First-principles data

r2SCAN meta-GGA run on trigonal FeCo2Pd3 (P-3m1, no. 164) finished: shear modulus = 75 GPa, Young's modulus = 198 GPa
DFT (PBEsol) run on MoCrRu4ZnAl (P4/mmm) finished: density = 10.01 g/cm³, energy above competing phases = 61 meV/atom, states at Fermi level = 0.68 per eV per atom
r2SCAN meta-GGA run on tetragonal SrMg3In (I4/mmm, no. 139) finished: volume = 27.6 Å³ per atom
r2SCAN meta-GGA run on orthorhombic Ba3B19O7 (Pmn21, no. 31) finished: density = 4.17 g/cm³, energy above competing phases = 44 meV/atom, cohesive energy = 6.33 eV/atom
AMSET (on r2SCAN's bands) run on tetragonal LiGaAl2As2Se2 (P-4m2, no. 115), light: 520, lifetime: 1, gap: HSE06, bands: semilocal finished: mobility of electrons in the cell = 435.6 cm²/(V s), mobility of holes in the cell = 58.7 cm²/(V s)
r2SCAN meta-GGA run on orthorhombic La2Au3Sn (Pmm2, no. 25) finished: density = 10.86 g/cm³, energy above competing phases = 19 meV/atom, cohesive energy = 4.45 eV/atom, states at Fermi level = 0.55 per eV per atom
r2SCAN meta-GGA run on BaTa3Zn5 (P-3m1) finished: formation energy = -0.12 eV per atom
r2SCAN+rVV10 run on triclinic AlCO4 (P-1, no. 2) finished: volume = 12.8 Å³ per atom
r2SCAN+rVV10 run on monoclinic CoAl2Se4 (P21/m, no. 11) finished: largest atomic moment = 2.26 μB, magnetisation = 0.00 T, lead of parallel spins over the best other order = -116 meV per magnetic atom
HSE06 hybrid DFT run on monoclinic ordered MnGa0.5Al0.5As2O8 (C2, no. 5) finished: calculated least direct gap = 4.50 eV, density = 3.34 g/cm³, energy above competing phases = 29 meV/atom
r2SCAN meta-GGA run on cubic Fe4AlGeO8 (P213, no. 198) finished: density = 5.20 g/cm³, energy above competing phases = 45 meV/atom, cohesive energy = 5.36 eV/atom
spin-polarised G₀W₀@r2SCAN run on BaMgFe4O8 (P-31m), start: r²SCAN finished: margin from the conduction edge up to the lowest empty d level by G0W0 from r2SCAN = 0.00 eV
r2SCAN meta-GGA run on (111)-oriented cubic MnFe3 surface (Pm-3m, no. 221) finished: surface energy = 2.31 J/m²
r2SCAN meta-GGA run on Sr2FeCo3Si4 (Cm) finished: largest atomic moment = 1.31 μB, magnetisation = 0.00 T, size of the spin polarisation at Fermi level = 0.00 %, lead of parallel spins over the best other order = -10.7 meV per magnetic atom
PBEsol+DMFT at 600 K with a fixed double counting, paramagnetic run on rhombohedral ZrNb3C4 (R-3m, no. 166) finished: paramagnet's gap by DMFT = 0.0 eV, mass enhancement by DMFT = 1.05, electronic heat capacity coefficient γ by DMFT, per formula unit = 6.9 mJ/(mol K²), largest instantaneous local moment along one axis by DMFT = 1.66 μB, paramagnet's largest lasting local moment along one axis by DMFT = 0.08 μB
PBEsol+DMFT at 600 K with a fixed double counting run on monoclinic Ni2Pd16B3 (C2/m, no. 12), double counting: fixed, bands: pbesol, kelvin: 600 finished: magnetic ions' share of the states at the poorer edge of the gap by DMFT, taken as 0 if there is no gap or a wide band sets it = 0.00 %
r2SCAN meta-GGA run on tetragonal IrCu2Ag (P4/mmm, no. 123) (remark: the magnetic order is undecided) finished: largest atomic moment = 0.49 μB, magnetisation = 0.13 T, size of the spin polarisation at Fermi level = 28 %, lead of parallel spins over the best other order = 2 meV per magnetic atom
r2SCAN meta-GGA run on AlV3N4 (P63/mmc) finished: formation energy = -1.36 eV per atom
r2SCAN+U+rVV10 run on FeScSb2O6 (R3) finished: formation energy = -2.10 eV per atom
r2SCAN meta-GGA run on cubic CuScCr4S8 (F-43m, no. 216) finished: formation energy = -1.16 eV per atom
r2SCAN meta-GGA run on trigonal Ti5Mn4 (P-3m1, no. 164) finished: volume = 14.8 Å³ per atom
revTPSS run on Ti5BAs3 (P63/mcm) finished: magnetic moment = 0.00 μB per atom
r2SCAN meta-GGA run on monoclinic KLi2Ca4Fe8As8P4 (C2/m, no. 12) finished: formation energy = -0.65 eV per atom
r2SCAN+rVV10 run on monoclinic Ag3ZrNbS5 (Cm, no. 8) finished: largest atomic moment = 0.79 μB, magnetisation = 0.00 T, size of the spin polarisation at Fermi level = 0.00 %, lead of parallel spins over the best other order = -10 meV per magnetic atom
r2SCAN meta-GGA run on CoNiIr3In2 (Aem2) finished: density = 14.73 g/cm³, energy above competing phases = 120 meV/atom, cohesive energy = 5.09 eV/atom, states at Fermi level = 0.55 per eV per atom
r2SCAN+rVV10 run on monoclinic SbB2O3F3 (C2, no. 5) finished: formation energy = -2.52 eV per atom
r2SCAN meta-GGA run on orthorhombic Pt4Au5P (Cmmm, no. 65) finished: formation energy = -0.14 eV per atom
spin-polarised G₀W₀@r2SCAN (with r2SCAN+U's spin-orbit coupling added) run on cubic CoRh2O4 (cobalt rhodite) (Fd-3m, no. 227), start: r²SCAN finished: band gap by G0W0 from r2SCAN with spin-orbit coupling = 1.85 eV, splitting of the conduction edge between the spins by G0W0 from r2SCAN with spin-orbit coupling = 0.00 eV, margin from the conduction edge up to the lowest empty d level by G0W0 from r2SCAN with spin-orbit coupling = 0.00 eV
r2SCAN meta-GGA run on cubic BaSO4 (barium sulfate) (P-43m, no. 215), (110) surface plane (remark: perhaps lowered by a distortion) finished: surface energy = 0.49 J/m²
r2SCAN meta-GGA run on triclinic CuPt2ScO6 (P-1, no. 2) (remark: the magnetic order is undecided) finished: magnetic moment = 0.01 μB per atom
r2SCAN+rVV10 run on triclinic PtSeO5 (P-1, no. 2) finished: density = 6.48 g/cm³, energy above competing phases = 73 meV/atom, cohesive energy = 3.86 eV/atom
HSE06 hybrid DFT run on monoclinic Be3(BO3)(CO3)(OH) (P21, no. 4) finished: calculated least direct gap = 7.51 eV, density = 2.16 g/cm³, energy above competing phases = 37 meV/atom